Calculated properties

| crystal | system | theory | remark | result |
|---|---|---|---|---|
| freestanding ZrO₂ membrane with (201) faces and 5 cation layers, derived from the antipolar orthorhombic Pbca polymorph | hkl relative to a 10.1 Å × 5.3 Å × 5.1 Å cell, unpassivated | r2SCAN+rVV10 | not checked against measurements; it may have no barrier to the lower form; only metastable | cation interlayer distance d_1,2, counted from the higher-vacuum-level face 1.390 Å; cation interlayer distance d_2,3, counted from the higher-vacuum-level face 2.022 Å; cation interlayer distance d_3,4, counted from the higher-vacuum-level face 1.737 Å; cation interlayer distance d_4,5, counted from the higher-vacuum-level face 1.700 Å |
| freestanding HfO₂ membrane with (011) faces and 8 cation layers, derived from the polar oIII polymorph (Pca2_1) | c as polar axis, F⁻ bound to the positive polar surface and F on O sites of the negative one, areal density 2 per 37 Å² each | r2SCAN+rVV10 | not checked against measurements; it may have no barrier to the lower form; only metastable | d_1,2 (cation layers numbered from the P+ surface) 1.502 Å; d_2,3 (cation layers numbered from the P+ surface) 1.842 Å; d_3,4 (cation layers numbered from the P+ surface) 1.687 Å; d_4,5 (cation layers numbered from the P+ surface) 1.711 Å; d_5,6 (cation layers numbered from the P+ surface) 1.707 Å; d_6,7 (cation layers numbered from the P+ surface) 1.805 Å |
| a free-standing (112) film of 5 cation layers cut from tetragonal (P42/nmc) Hf0.5Zr0.5O2 | indexed on a 3.6 × 3.6 × 5.2 Å cell, Hf and Zr in alternate planes, bare | r2SCAN+rVV10 | not checked against measurements; the film left that phase as it relaxed, and what it became depends on the search | cation-plane spacing d(1–2), numbered from the outermost plane, mean of top and bottom 1.530 Å; cation-plane spacing d(2–3), numbered from the outermost plane, mean of top and bottom 1.919 Å |
| Pbcn TiO₂ (100) slab model (α-PbO₂ prototype, 10 cation layers, no substrate) | hkl relative to a 4.5 Å × 5.5 Å × 4.9 Å cell, unpassivated | r2SCAN+rVV10 | not checked against measurements | cation-plane spacing d(1–2), numbered from the outermost plane, mean of top and bottom 2.239 Å; cation-plane spacing d(2–3), numbered from the outermost plane, mean of top and bottom 2.258 Å; cation-plane spacing d(3–4), numbered from the outermost plane, mean of top and bottom 2.264 Å; cation-plane spacing d(4–5), numbered from the outermost plane, mean of top and bottom 2.266 Å; cation-plane spacing d(5–6), numbered from the outermost plane, mean of top and bottom 2.266 Å |